gas-phase reaction Si(NHEt)(NMe2)3 → SiH(NMe2)3 + HN=CHMe | ωB97M-V//PBE0-D3(BJ) (remark: not checked against measurements) | one-step enthalpy of the transition state relative to the reactants at 298 K 319.7 kJ/mol | single-step barrier height in Gibbs free energy at 298 K and 1 bar 324 kJ/mol | single-step barrier height in Gibbs free energy at 500 K and 1 bar 326 kJ/mol | single-step barrier height in Gibbs free energy at 700 K and 1 bar 328 kJ/mol
Pd2Si (space group P-62m, hexagonal), Pd-rich by 0.2 at.% | r2SCAN + transition-state theory with r2SCAN vibrations (remark: this method missed its lab check on diffusion in compounds; may not be converged with the cell's size; the crystal distorts easily, so it may depend on the cell; a lower path may exist) | activation energy for net-transport (non-tracer) diffusion of whole formula units along the c axis at 300 °C 0.70 eV | pressure-derived activation volume Va of the formula-unit mass-transport diffusivity (non-tracer), along [001] 0.15 atomic volumes
a-In-Ga-Zn-O (In:Ga:Zn = 3:2:1) containing an H_i defect, 1-In environment, 3-site mean | DFT-HSE06 (remark: a learned potential made the glass; probably too shallow; leaves out levels buried in the valence band) | occupied Kohn-Sham level of H relative to the CBM, charge state -1 -1.85 eV
substitutional N_O defect at the (010) 180° domain wall of Pca2_1 HfO2, Pbca-like wall, tetragonal mode reversed, polar layers in registry, charge state -1, defect at (0.25, 0.75, 0.25) in the nonpolar parent cell, 3-fold coordinated O site, one defect per 53 Å² of wall, wall motion with O passing through the cation plane | r2SCAN on r2SCAN+rVV10 geometries (remark: not checked against measurements) | barrier to domain-wall motion in the defect-free reference, same wall area 0.856 eV
amorphous SiO2 with 4.1 OH per nm², reaction [C2H3O2]* + Hf(OiPr)4 → OiPr* + [C2H3O2]Hf(OiPr)3 (Hf(OiPr)4 = tetraisopropoxohafnium) at a full inhibitor layer of acetic acid (bound by AcOH + OH* → C2H3O2* + H2O; 3.4 per nm²), less one molecule per cell,, 1.45 nm² cell | HSE06-D3(BJ)//r2SCAN+rVV10 (remark: not checked against measurements; an unconfirmed saddle; one patch of a glass that a learned potential made; the slab has a lower form) | ETS relative to the separated reactants -0.80 eV | ETS − EIS, with the adsorbed state as initial state (IS) 0.78 eV
PtSi (space group Pnma, orthorhombic), (001) face, outer planes as cut: Pt/Si/Si/Pt at depths of 0.0/0.7/1.7/2.3 Å, axes: 5.7 × 3.6 × 6.0 Å | r2SCAN+rVV10//rev-vdW-DF2 (remark: not checked against measurements) | work function φ 4.89 eV; vs measured: PtSi (Pnma): work function = 5.4 eV (300 K)
baddeleyite-type HfO2, H–H defect pair (H(i)–H(i)), total spin moment of 1 μB in the +1 charge state and 0 μB in the 0 charge state, with a metastable structure in the +1 charge state | HISS (remark: one charge is never the lowest (negative U); one vibration describes it poorly; such values missed their lab check) | S (q = +1, from the q = 0 geometry) 24 | effective phonon energy at charge +1, +1/0 configuration coordinate 98 meV | S (q = 0, from the q = +1 geometry) 50 | effective phonon energy at charge 0, +1/0 configuration coordinate 97 meV
clean (0001)-oriented α-Al2O3 slab, reaction AlCl3(TMEDA)* + 3 H* (on O) → Al vacancy holding 3 H + AlCl3(TMEDA)(g) (TMEDA = tetramethylethylenediamine) at a top Al atom (originally bonded to 3 O), surface unit cell of 1.37 nm² | ωB97M-V//r2SCAN+rVV10 (remark: not checked against measurements; a state may be metastable) | energy cost of releasing the etch product from the surface into the gas phase 2.43 eV